First-principles data

| Compound | Space group | Method | Log moment slope with log volume | Hydrostatic bulk modulus [GPa] |
|---|---|---|---|---|
| AlZnY3 | Cmcm | r2SCAN | -0.33 | 57.9 |
| Ni9V2Si | P4/mmm | r2SCAN | 2.80 | 232 |
| V3P2 | P4/m | r2SCAN | 6.34 | 156 |
| Ga3Rh4V | P4/mmm | r2SCAN | 0.77 | 209 |
| Al4Mn | Cm | r2SCAN | 2.69 | 92.1 |
| Sn2Al3CrY3 | P-62m | r2SCAN | 0.68 | 75.5 |
| Fe4VZr5 | P4/mmm | r2SCAN | 3.08 | 112 |
| CuMnCaC | P4/nmm | r2SCAN | 0.65 | 87.9 |
| Cu2Ni3 | R-3m | r2SCAN | 1.14 | 192 |
| InRhFeHf | F-43m | r2SCAN | 1.21 | 152 |
| Ti4V2Mo5 | P-1 | r2SCAN | 8.07 | 173 |
| In2ZnLa6 | P-62m | r2SCAN | 1.86 | 34.5 |